Simulation summary

Crystal & Case & Method & Remark & Energy of the solute at its most stable segregation site minus that on a substitutional site in bulk RhAl [eV] \\
\hline
sulfur atom replacing rhodium at the Σ3 [1-10](112) symmetric tilt grain boundary in RhAl of CsCl type & one solute per 0.87 nm² of boundary area & r²SCAN & not checked against measurements & -1.56 \\